First-principles data

Formula, Case, Theory, Shortest bond from adsorbate F to surface Mo [Å]
"F2/Mo(110), clean surface", "coverage 0.89 per nm², reacted: split into 2 × F (on Mo), 1 F-F bond opened", RPBE, 2.16